Task: estimate the DFT (r2SCAN) result for Ba2In2O5 (P4/mmm) (remark: has imaginary modes).
Answer: most imaginary phonon frequency -58 cm-1, highest phonon frequency 743 cm-1 and highest longitudinal phonon frequency at gamma 743 cm-1

Task: estimate the DFT (r2SCAN) result for BaHfGeO5 (C2/c) (remark: has imaginary modes).
Answer: most imaginary phonon frequency -13 cm-1 and highest phonon frequency 859 cm-1

Task: estimate the DFT (r2SCAN) result for Sr2PdTiO6 (I4/m) (remark: has imaginary modes).
Answer: most imaginary phonon frequency -25 cm-1 and highest phonon frequency 814 cm-1

Task: estimate the r²SCAN+rVV10 result for TlPbYCl6 (P-31c) (remark: has imaginary modes).
Answer: most imaginary phonon frequency -28 cm-1, highest phonon frequency 281 cm-1 and highest longitudinal phonon frequency at gamma 281 cm-1

Q: What does r²SCAN+U give for CoRuF5 (C2/c) (remark: has imaginary modes)?
A: The most imaginary phonon frequency is -40 cm-1, the highest phonon frequency is 674 cm-1 and the highest longitudinal phonon frequency at gamma is 674 cm-1.

Task: estimate the DFT (r2SCAN) result for La2NCl3 (Ibam) (remark: has imaginary modes).
Answer: most imaginary phonon frequency -13 cm-1 and highest phonon frequency 565 cm-1

Task: estimate the r²SCAN+rVV10 result for Bi3SiS6 (Cmc2_1) (remark: has imaginary modes).
Answer: most imaginary phonon frequency -13 cm-1 and highest phonon frequency 522 cm-1

Task: estimate the r²SCAN+U result for Na4Fe2(PO4)3 (R-3c) (remark: has imaginary modes).
Answer: most imaginary phonon frequency -185 cm-1

Q: What does DFT (r2SCAN) give for RbPO3 (Pnma) (remark: has imaginary modes)?
A: The most imaginary phonon frequency is -45 cm-1, the highest phonon frequency is 1316 cm-1 and the highest longitudinal phonon frequency at gamma is 1316 cm-1.

Q: What does r²SCAN+U+rVV10 give for Mn(BF4)2 (C2/m) (remark: has imaginary modes)?
A: The most imaginary phonon frequency is -74 cm-1, the highest phonon frequency is 1293 cm-1 and the highest longitudinal phonon frequency at gamma is 1289 cm-1.

Q: What does r²SCAN+U give for AgCrF5 (C2/m) (remark: has imaginary modes)?
A: The most imaginary phonon frequency is -63 cm-1, the highest phonon frequency is 682 cm-1 and the highest longitudinal phonon frequency at gamma is 682 cm-1.

Task: estimate the r²SCAN+rVV10 result for Ba3Hf2S7 (I4/mmm) (remark: has imaginary modes).
Answer: most imaginary phonon frequency -56 cm-1, highest phonon frequency 468 cm-1 and highest longitudinal phonon frequency at gamma 421 cm-1

Task: estimate the DFT (r2SCAN) result for Fe3Pt2 (P4/mmm) (remark: has imaginary modes).
Answer: most imaginary phonon frequency -64 cm-1 and highest phonon frequency 314 cm-1

Task: estimate the DFT (r2SCAN) result for NaLiY2F8 (Cmcm) (remark: has imaginary modes).
Answer: most imaginary phonon frequency -54 cm-1, highest phonon frequency 585 cm-1 and highest longitudinal phonon frequency at gamma 585 cm-1

Q: What does DFT (r2SCAN) give for Ag3SF (R3) (remark: has imaginary modes)?
A: The most imaginary phonon frequency is -13 cm-1, the highest phonon frequency is 307 cm-1 and the highest longitudinal phonon frequency at gamma is 303 cm-1.

Q: What does DFT (r2SCAN) give for RbTa(PO4)2 (C2/m) (remark: has imaginary modes)?
A: The most imaginary phonon frequency is -30 cm-1 and the highest phonon frequency is 1296 cm-1.